Calculated properties

At the DFT-r2SCAN level, CaPd5 (#191) shows a magnetic moment per atom of 0.00 μB/atom.

At the DFT-r2SCAN level, KAu(BrO3)4 (#1) shows a magnetic moment per atom of 0.00 μB/atom.